Calculations on a parallel H-MoTe2 bilayer switching from AbA BcB to AbA CaC stacking by interlayer sliding (under a vertical pressure of 8 GPa, sites lettered from the bottom, anions in capitals) with rev-vdW-DF2 (remark: not checked against measurements; sensitive to the choice of valence shells) yield a γDW (shear, Frenkel-Kontorova) of 1.840 eV/nm, an EDW (tensile wall, FK model) of 2.949 eV/nm and a tensile domain wall width (Frenkel-Kontorova model) of 2.55 nm.
Calculations on an α-In2Se3/α-In2Se3 bilayer (top layer fourfold side down, bottom layer fourfold side up) undergoing interlayer translation from AcBbA BcCaB to AcBbA CaAbC (under a vertical pressure of 0.5 GPa, sites lettered from the bottom, anions in capitals) with r2SCAN+rVV10 (remark: not checked against measurements; a layer's own planes slip at some shifts, so it may keep its form only by symmetry) yield a γDW (shear, Frenkel-Kontorova) of 0.746 eV/nm, an EDW (tensile wall, FK model) of 1.360 eV/nm and a tensile domain wall width (Frenkel-Kontorova model) of 5.89 nm.
Calculations on anti-aligned bilayer HfSe2 under interlayer sliding (initial stacking AbC AcB, final stacking AbC BaC) (under a vertical pressure of 2 GPa, sites lettered from the bottom, anions in capitals) with rev-vdW-DF2 (remark: not checked against measurements; sensitive to the choice of valence shells) yield a γDW (shear, Frenkel-Kontorova) of 0.890 eV/nm, an EDW (tensile wall, FK model) of 1.392 eV/nm and a tensile domain wall width (Frenkel-Kontorova model) of 5.01 nm.